Relaxed structures from a DFT study of Ta on Zr's site in ZrN (Fm-3m)

They can include metastable forms and reference structures, such as a clean host or a free molecule. Learned potentials proposed many of the starting structures, and made any amorphous part.

A periodic cell (N64TaZr63), relaxed in PBEsol:
128
Lattice="0 9.1045 9.1045 9.1045 0 9.1045 9.1045 9.1045 0" pbc="T T T"
N 9.099 9.104 2.23
N 2.272 2.275 2.273
N 4.551 4.554 2.277
Zr 6.834 4.568 2.277
Zr 4.575 6.835 2.265
N 6.829 6.833 2.273
Zr 9.08 6.842 2.258
Zr 6.836 9.095 2.275
Zr 11.36 9.093 2.27
Zr 0.025 4.544 4.549
Zr 4.523 4.54 4.547
N 9.102 6.828 4.55
N 6.824 9.106 4.55
Zr 9.122 9.117 4.534
N 11.381 9.106 4.547
N 9.103 11.385 4.548
Zr 2.278 2.281 4.555
N 4.55 2.278 4.551
Zr 6.822 2.275 4.559
N 2.274 4.553 4.552
N 6.825 4.554 4.552
Zr 2.275 6.827 4.558
N 4.551 6.829 4.552
Zr 6.824 6.832 4.553
Zr 11.38 6.826 4.554
Zr 13.636 9.12 4.55
Zr 4.576 2.272 6.834
N 6.83 2.275 6.831
Zr 9.08 2.263 6.844
Zr 2.265 4.568 6.821
N 4.551 4.555 6.827
Zr 6.835 4.563 6.827
N 9.102 4.551 6.826
Zr 11.369 4.565 6.821
N 2.271 6.832 6.831
Zr 4.57 6.836 6.839
N 6.825 6.829 6.826
Zr 9.079 6.835 6.835
N 11.378 6.83 6.828
N 4.548 9.105 6.826
Zr 6.834 9.095 6.818
N 9.105 9.107 6.817
Zr 11.373 9.093 6.823
N 13.655 9.105 6.827
Zr 4.573 11.375 6.836
N 6.826 11.383 6.827
Zr 9.078 11.379 6.835
N 11.377 11.381 6.829
N 9.102 13.66 6.826
N 9.1 2.235 9.104
Zr 6.827 2.272 9.1
Zr 9.122 4.524 9.108
N 11.381 4.548 9.104
Zr 13.636 4.546 9.11
N 6.824 4.552 9.104
Zr 2.268 6.835 9.1
N 4.548 6.828 9.104
Zr 6.822 6.825 9.1
N 9.105 6.816 9.104
Zr 11.385 6.829 9.099
N 13.655 6.829 9.104
Zr 15.929 6.832 9.1
Ta 0.053 9.133 9.113
N 2.239 9.105 9.104
Zr 4.504 9.116 9.107
N 6.809 9.107 9.104
Zr 9.128 9.118 9.108
N 11.384 9.109 9.105
Zr 13.635 9.116 9.108
N 15.99 9.105 9.104
N 4.546 11.384 9.104
Zr 6.824 11.388 9.1
N 9.106 11.39 9.104
Zr 11.384 11.384 9.099
N 13.655 11.383 9.104
Zr 13.634 13.647 9.109
N 6.824 13.659 9.104
Zr 9.122 13.655 9.107
N 11.381 13.66 9.104
N 9.099 15.989 9.103
Zr 6.834 4.562 11.381
N 9.102 4.55 11.383
Zr 11.37 4.565 11.387
Zr 4.571 6.835 11.369
N 6.825 6.829 11.381
Zr 9.078 6.834 11.374
N 11.377 6.83 11.38
N 4.546 9.106 11.382
Zr 6.834 9.094 11.389
N 9.105 9.107 11.389
Zr 11.374 9.093 11.385
N 13.655 9.105 11.381
Zr 4.573 11.377 11.372
N 6.826 11.383 11.38
Zr 9.077 11.379 11.373
N 11.377 11.381 11.379
Zr 13.681 11.377 11.373
N 15.934 11.379 11.377
Zr 18.184 11.367 11.363
N 9.102 13.661 11.382
Zr 11.371 13.672 11.387
N 13.655 13.659 11.381
N 11.375 15.937 11.378
N 9.102 6.828 13.658
N 6.825 9.106 13.658
Zr 9.122 9.116 13.663
N 11.381 9.107 13.66
Zr 13.635 9.119 13.651
N 9.103 11.384 13.659
Zr 11.383 11.386 13.662
N 13.655 11.382 13.657
Zr 15.926 11.38 13.658
Zr 9.129 13.647 13.652
Zr 13.628 13.645 13.651
N 11.378 13.658 13.656
N 15.93 13.659 13.656
N 13.655 15.934 13.657
Zr 15.929 15.937 13.663
Zr 6.837 9.095 15.932
Zr 11.361 9.094 15.936
N 11.376 11.38 15.935
N 13.656 13.659 15.932
Zr 15.94 13.672 15.931
Zr 13.679 15.94 15.943
N 15.933 15.937 15.935
Zr 18.185 15.945 15.948
N 9.099 9.104 15.982
Zr 11.37 11.372 18.204
